First-principles data

## Ge(100)-(2×1), with one OH and one H on each dimer, and every OH on the same side of the row, surface O atom (bonded to Ge, and to Mg of the adsorbate; level with the adsorbate-free surface's top heavy atom) beside the adsorbed product of the step O-H* + MgCp2 → O-Mg(C5H5)* + CpH, coverage 0.78 per nm²
r²SCAN+rVV10 results
remark: the product may have lower forms
d_O-Ge: 1.72 Å
interatomic distance of the O-Mg bond (substrate to adsorbate): 1.88 Å